DFT results

According to r2SCAN+rVV10//rev-vdW-DF2, the reaction Ru(dmbd)(CO)3* + O* → Ru(dmbd)(CO)2* + CO2* on Ru(0001) precovered with 5.0 O per nm² (1.59 nm² cell, dmbd: 2,3-dimethylbutadiene) (remark: the same calculation in rev-vdW-DF2 missed its lab check on clean surfaces' barriers; only an estimate, as no saddle converged) has an activation barrier from the separately adsorbed reactants of 2.06 eV.

At the RPBE//rev-vdW-DF2 level, the surface reaction TaBr5* + AlCl2* ⟶ TaBr4* + AlBrCl2* on the Al-terminated Al3Ta(110) slab (remark: further bonds break past the saddle) shows an activation barrier from the separately adsorbed reactants of 0.21 eV.

According to RPBE//rev-vdW-DF2, the conversion of adsorbed C$_{2}$H$_{4}$ and adsorbed oxygen into adsorbed CH$_{2}$CH and adsorbed OH on Mo(111) has an activation barrier from the separately adsorbed reactants of 1.05 eV.

At the optB88-vdW//rev-vdW-DF2 level, the elementary step cyclo[CCCH$_{2}$CHCCHCH$_{2}$CH]* + O* -> cyclo[CCCH$_{2}$CHCCCH$_{2}$CH]* + OH* on the Ir(111) surface (remark: the same calculation in rev-vdW-DF2 missed its lab check; a much lower path may exist) shows an activation barrier from the separately adsorbed reactants of 1.51 eV.

According to rev-vdW-DF2, the conversion of adsorbed Al(CH$_{3}$)$_{3}$Br and adsorbed ScBr$_{2}$ into adsorbed Al(CH$_{3}$)$_{2}$Br and adsorbed Sc(CH$_{3}$)Br$_{2}$ on Al/Sc-terminated Al$_{3}$Sc(111) (remark: this method missed its lab check; an adsorbate has partly split; the saddle is only one stage's, and another may be higher; DFT didn't follow the whole path) has an activation barrier from the separately adsorbed reactants of 0.22 eV.

According to r2SCAN+rVV10//rev-vdW-DF2, the elementary step cyclo[C(CCHO)CCHCHCH]* + O* -> cyclo[C(CCO)CCHCHCH]* + OH* on the Rh(211) surface (remark: the same calculation in rev-vdW-DF2 missed its lab check; the slab's lower magnetic state isn't used) has an activation barrier from the separately adsorbed reactants of 1.42 eV.

According to optB88-vdW//rev-vdW-DF2, the reaction Ru(Me-amd)2* + H* → Ru(Me-amd)* + HMe-amd* on Ru/Si-terminated CsCl-type RuSi(110) (HMe-amd: N,N'-dimethylacetamidine, Me-amd: N,N'-dimethylacetamidinate) (remark: the same calculation in rev-vdW-DF2 missed its lab check; the barrier may be far too high, as the path may not begin at the reactant's lowest pose; DFT didn't follow the whole path) has an activation barrier from the separately adsorbed reactants of 2.11 eV.

At the optB88-vdW//rev-vdW-DF2 level, the reaction Rh(Cp)* + H* → Rh* + CpH* on Al/Rh-terminated RhAl(110) (remark: the same calculation in rev-vdW-DF2 missed its lab check; the saddle has no imaginary mode on a rigid slab; the saddle is only one stage's, and another may be higher; DFT didn't follow the whole path) shows an activation barrier from the separately adsorbed reactants of 1.76 eV.